Calculated properties

gaseous SeI2
functional: PBE0-D3(BJ)
interatomic distance between the central selenium atom and the iodine atom of the ligand: 2.501 Å
IAO partial charge of the central Se atom: 0.00 e
Q_Bader of the central Se: 0.03 e